## radium strontium indium oxide (RaSr2In6O12) [P-6]
r²SCAN results
distance between the nearest indium and oxygen atoms: 2.16 angstrom
distance between the nearest strontium and oxygen atoms: 2.49 angstrom
distance between the nearest radium and oxygen atoms: 2.78 angstrom

## Ac2InCrS6 [P21/c]
r²SCAN results
mean atomic volume: 23.1 A^3/atom

## Ti2FeNiRh2Al2 [P-4m2]
r²SCAN results
logarithmic volume derivative of the magnetic moment: 6.44
bulk modulus B: 183 GPa

## sodium radium rhodium fluoride (NaRaRhF6) [P312]
r²SCAN shifted to the HSE06 gap results
long-wavelength index of refraction: 1.51
ε_∞: 2.29
refractive index at 589 nm: 1.53
Δn(λ → ∞): 0.006
optical birefringence at 589 nm: 0.007
reciprocal dispersive power: 60

## SnB12H12 [C2/c]
r²SCAN results
ΔH_f: -0.17 eV atom⁻¹

## Mg2Pd2Pt3 intermetallic [C2/m]
r²SCAN results
size of the Pd NMR quadrupolar coupling C_Q: 64.3 MHz
highest nuclear quadrupole resonance frequency of palladium: 19.2 MHz

## YRh2Cu3 intermetallic [P6/mmm]
r²SCAN results
Drude plasma frequency: 4.21 eV
v_F,rms: 3.44 ×10⁵ m/s
ρ·λ: 12.1 ×10⁻¹⁶ Ω m²
smallest principal plasma frequency: 3.93 eV
Drude plasma energy (maximum over directions): 4.73 eV
electrical resistivity times electron mean free path (ρ·λ) for transport along the best axis: 9.54 ×10⁻¹⁶ Ω m²

## C6H7NS [P-1]
r²SCAN+rVV10 shifted to the HSE06 gap results
long-wavelength index of refraction: 1.92
ε_∞: 3.70
refractive index at 589 nm: 2.04
Δn(λ → ∞): 0.405
optical birefringence at 589 nm: 0.522
reciprocal dispersive power: 9.2